According to PBEsol, orthorhombic Ta3MoGeP3 (Amm2, No. 38) has an electronic DOS in a window of about ±0.2 eV centered on the Fermi energy of 0.239 states/eV per atom, a VRH shear modulus G of 116.8 GPa, an isotropic Young's modulus in the Voigt–Reuss–Hill (VRH) scheme of 294.8 GPa, a Poisson's ratio (Voigt–Reuss–Hill average) of 0.262, an isotropic aggregate V_P of 5.800 km/s and a polycrystalline shear wave velocity of 3.296 km/s.
According to MS-B86bl, orthorhombic VAg (Pmma, No. 51) has an electronic DOS in a window of about ±0.2 eV centered on the Fermi energy of 0.921 states/eV per atom and a mean Fermi speed of 3.056 10⁵ m/s.
According to r2SCAN+rVV10, tetragonal Ru2GeGa (P4/mmm, No. 123) has an electronic DOS in a window of about ±0.2 eV centered on the Fermi energy of 0.521 states/eV per atom and a mean Fermi speed of 4.992 10⁵ m/s.
According to v2-sregTM, tetragonal VAu (P4/nmm, No. 129) has an electronic DOS in a window of about ±0.2 eV centered on the Fermi energy of 0.809 states/eV per atom, a mean Fermi speed of 3.105 10⁵ m/s, a spin polarization ratio near the Fermi energy of 9.73 % and a highest spin magnetic moment among all atomic sites of 0.645 μ_B.
According to r2SCAN, SrGaN (P4/nmm) (-3% uniaxial strain along [100]) has an electronic DOS in a window of about ±0.2 eV centered on the Fermi energy of 0.167 states/eV per atom, a ΔE vs. the undeformed cell of 4.952 meV atom⁻¹ and an applied uniaxial stress (σ > 0 for tension) of -2.903 GPa.
At the AM05 level, hexagonal Hf4InPC2 (P-6m2, No. 187) shows an electronic DOS in a window of about ±0.2 eV centered on the Fermi energy of 0.388 states/eV per atom.
According to GAM, tetragonal In3Au4Zn (P4/mmm, No. 123) has an electronic DOS in a window of about ±0.2 eV centered on the Fermi energy of 0.421 states/eV per atom.
At the r2SCAN level, HfZr4Ag (P4/mmm) shows an electronic DOS in a window of about ±0.2 eV centered on the Fermi energy of 1.058 states/eV per atom, a ħω_p (directional average) of 3.790 eV, a free-carrier plasma energy in the ab plane of 4.239 eV, a mean ρ_0 × λ over crystal directions of 12.34 10⁻¹⁶ Ω m², a ρλ figure of merit for basal-plane transport of 9.533 10⁻¹⁶ Ω m² and a product of resistivity and electron mean free path along the c direction of 29.96 10⁻¹⁶ Ω m².
According to r2SCAN, monoclinic Ca2HfVSb4 (P2/m, No. 10) has an electronic DOS in a window of about ±0.2 eV centered on the Fermi energy of 0.434 states/eV per atom, a spin polarization ratio near the Fermi energy of 49.96 % and a highest spin magnetic moment among all atomic sites of 2.169 μ_B.
At the PBEsol level, cubic HfNb (Fd-3m, No. 227) shows an electronic DOS in a window of about ±0.2 eV centered on the Fermi energy of 1.623 states/eV per atom and a mean Fermi speed of 4.296 10⁵ m/s.
According to PBEsol, NiAs-type SnCu (P63/mmc) has an electronic DOS in a window of about ±0.2 eV centered on the Fermi energy of 0.328 states/eV per atom, a mean Fermi speed of 11.56 10⁵ m/s, a ħω_p (directional average) of 8.246 eV, a free-carrier plasma energy in the ab plane of 8.560 eV, a Drude plasma energy ħω_p along the c axis of 7.579 eV and a mean ρ_0 × λ over crystal directions of 8.906 10⁻¹⁶ Ω m².
According to HSE12, rhombohedral LaTaC2 (R-3m, No. 166) has an electronic DOS in a window of about ±0.2 eV centered on the Fermi energy of 0.158 states/eV per atom and a mean Fermi speed of 5.867 10⁵ m/s.
According to rMS-RPBEl, α-Sr2VO4 ((001) biaxial strain, ε = +2%) has an electronic DOS in a window of about ±0.2 eV centered on the Fermi energy of 0.440 states/eV per atom, a spin polarization ratio near the Fermi energy of 99.74 %, a highest spin magnetic moment among all atomic sites of 1.012 μ_B, a ΔE vs. the undeformed cell of 6.331 meV atom⁻¹ and a ⟨σ_∥⟩ (tension positive) of 3.082 GPa.
At the HSE06 level, orthorhombic Mo2CoP (Amm2, No. 38) shows an electronic DOS in a window of about ±0.2 eV centered on the Fermi energy of 0.140 states/eV per atom.
At the r2SCAN-L level, cubic ZrNiCuZn (F-43m, No. 216) (cell parameters taken from TiNiCuZn) shows an electronic DOS in a window of about ±0.2 eV centered on the Fermi energy of 0.752 states/eV per atom, a mean Fermi speed of 3.422 10⁵ m/s and a highest spin magnetic moment among all atomic sites of 0.001 μ_B.
According to HSE06, LaPdZnSi2 (I-4m2) has an electronic DOS in a window of about ±0.2 eV centered on the Fermi energy of 0.191 states/eV per atom, a VRH shear modulus G of 68.16 GPa, an isotropic Young's modulus in the Voigt–Reuss–Hill (VRH) scheme of 169.9 GPa, a C11 of 187.1 GPa, a C12 of 58.43 GPa and a C13 of 80.34 GPa.
According to r2SCAN, LaAg2 (I4/mmm) has an electronic DOS in a window of about ±0.2 eV centered on the Fermi energy of 0.561 states/eV per atom, a mean Fermi speed of 5.452 10⁵ m/s, a ħω_p (directional average) of 4.651 eV, a free-carrier plasma energy in the ab plane of 4.879 eV, a Drude plasma energy ħω_p along the c axis of 4.158 eV and a mean ρ_0 × λ over crystal directions of 14.15 10⁻¹⁶ Ω m².
According to LDA, rhombohedral Ba2CuAg (R3m, No. 160) has an electronic DOS in a window of about ±0.2 eV centered on the Fermi energy of 0.649 states/eV per atom and a mean Fermi speed of 3.841 10⁵ m/s.
According to HLE17, hexagonal Ta2VC (P6_3/mmc, No. 194) (cell parameters taken from Ta2AlC) has an electronic DOS in a window of about ±0.2 eV centered on the Fermi energy of 0.603 states/eV per atom, a spin polarization ratio near the Fermi energy of 30.61 % and a highest spin magnetic moment among all atomic sites of 2.217 μ_B.
According to r2SCAN+SOC, hexagonal Pt3Ru3GeSi2 (P-62m, No. 189) has an electronic DOS in a window of about ±0.2 eV centered on the Fermi energy of 0.758 states/eV per atom.
According to HSE06, SrAgPt2Sn (I-4m2) (on the lattice of SrMgPt2Sn) has an electronic DOS in a window of about ±0.2 eV centered on the Fermi energy of 0.389 states/eV per atom.
At the HSE06 level, trigonal Ga4NP2Sb (P3m1, No. 156) (-2% [1-100] uniaxial strain) shows an electronic DOS in a window of about ±0.2 eV centered on the Fermi energy of 0.055 states/eV per atom, a ΔE vs. the undeformed cell of 2.407 meV atom⁻¹ and an applied uniaxial stress (σ > 0 for tension) of -2.201 GPa.
At the MS0 level, tetragonal ScCoSi (P4/nmm, No. 129) (cell parameters taken from LuCoSi) shows an electronic DOS in a window of about ±0.2 eV centered on the Fermi energy of 0.419 states/eV per atom.
According to MS-B86bl, orthorhombic PrNiB2 (Amm2, No. 38) (remark: not the ground state) has an electronic DOS in a window of about ±0.2 eV centered on the Fermi energy of 0.919 states/eV per atom, a mean Fermi speed of 1.560 10⁵ m/s, a spin polarization ratio near the Fermi energy of 43.71 % and a highest spin magnetic moment among all atomic sites of 1.914 μ_B.